DFT results

Within DFT (PBE), the point defect As_{O} (6-fold site) in A-type lanthanum(III) oxide (1 of 18 replaced) is found to have a substitution energy E_sub of 5.67 eV. As substituting for Te (3-fold site) in a sheet of GeIn2Te4 (1 in 16) was studied in DFT (PBEsol) (remark: doubtful), where its substitution energy E_sub equals 0.99 eV. Within WC, the point defect Zr_{Nb} in TaNbO5 (tantalum niobium oxide) (space group Pm) (1 of 4 replaced) (remark: doubtful: it includes the strain energy of another functional's geometry) is found to have a substitution energy E_sub of 0.08 eV. Zn substituting for Al (site 1 of 2) in NbNiAl2 (space group I-4m2) (1 in 18) was studied in DFT (PBE), where its substitution energy E_sub equals 0.64 eV. Within TPSS, W substituting for Zr in HfZrCN (space group R3m) (1 in 7) (remark: doubtful: it includes the strain energy of another functional's geometry) is found to have a substitution energy E_sub of 3.00 eV. Within DFT (PBEsol), the point defect Na_{Sr} in SrAl4 intermetallic (space group I4/mmm) (1 of 5 replaced) is found to have a substitution energy E_sub of 1.49 eV. Within MACE-MPA-0 (machine-learned potential), the point defect Al_{Co} in CoPtSi4 (cobalt platinum silicide) (space group R-3m) (1 of 4 replaced) is found to have a substitution energy E_sub of 2.93 eV. The point defect Sb_{Bi} in half-Heusler yttrium platinum bismuth (1 of 8 replaced) was studied in DFT (PBEsol) (remark: doubtful: it includes the strain energy of another functional's geometry), where its substitution energy E_sub equals -0.49 eV.